{"formula": "hexagonal BBr3Mo4S8", "sg": "P-6", "xc": "r2SCAN+D3", "heat of formation [eV atom⁻¹]": -0.86}
{"formula": "rhombohedral O12Si3Te2", "sg": "R-3", "xc": "DFT-r2SCAN", "heat of formation [eV atom⁻¹]": -2.00}
{"formula": "tetragonal HfNb4Ti3", "sg": "P-4m2", "xc": "DFT-PBEsol", "heat of formation [eV atom⁻¹]": 0.07}
{"formula": "monoclinic B5O26P6PtV", "sg": "P2", "xc": "DFT-r2SCAN", "heat of formation [eV atom⁻¹]": -2.32}
{"formula": "LiSi11B6", "sg": "P-1", "xc": "DFT-r2SCAN", "heat of formation [eV atom⁻¹]": 0.12}
{"formula": "tetragonal O16Sc11Zr", "sg": "I4/mmm", "xc": "DFT-r2SCAN", "heat of formation [eV atom⁻¹]": -3.43}
{"formula": "triclinic Ge2O10Po3", "sg": "P-1", "xc": "DFT-HSE06", "heat of formation [eV atom⁻¹]": -1.17}
{"formula": "monoclinic InNa2Se4Y", "sg": "P2/c", "xc": "DFT-r2SCAN", "heat of formation [eV atom⁻¹]": -1.44}
{"formula": "CuIrO2", "sg": "R-3m", "xc": "DFT-HSE06", "heat of formation [eV atom⁻¹]": -0.57}
{"formula": "Fe2O3", "sg": "C2/m", "experimental value": "Fe2O3 (α, R-3c): formation enthalpy = -821.3 kJ/mol, or -1.702 eV/atom (298 K)", "xc": "r2SCAN+U", "heat of formation [eV atom⁻¹]": -1.65}
{"formula": "tetragonal Au3Ta", "sg": "I4/mmm", "xc": "r2SCAN+rVV10", "heat of formation [eV atom⁻¹]": 0.02}
{"formula": "monoclinic Al18C11Mn3", "sg": "P2/c", "xc": "DFT-r2SCAN", "heat of formation [eV atom⁻¹]": -0.18}